compound, space group, system, theory, work function [eV]
Fe6AlGe, P4/mmm, (112) surface, r²SCAN, 4.7
(211) β-Mn-type W3Al2C surface, -, -, r²SCAN, 4.2
(210) TiFeSb surface, F-43m, -, r2SCAN+rVV10, 4.0
(01-18) Mn2Pd4InSb surface, R-3m, -, r²SCAN, 4.5
(112) Mo5Ge3 surface, I4/mcm, -, r²SCAN, 4.2
(211) B2 ScCo surface, -, -, r²SCAN, 3.4
(112) TiTaAl6 surface, P4/mmm, -, r²SCAN, 4.2
(310) Y5Bi4Se surface, I4/m, -, r2SCAN+rVV10, 3.6